Computed values

With DD-PBE0, we obtain for As substituting for Si at the Σ19 (331)[1-10] symmetric tilt grain boundary in diamond-cubic Si (in charge state 0, with 0.97 nm² of boundary area per solute atom) (remark: not checked against measurements; a carrier is delocalized, so it depends on the cell's size; its electronic state is unsure) a solute binding energy at the most stable site relative to a substitutional site in bulk Si, negative if bound of -0.22 eV.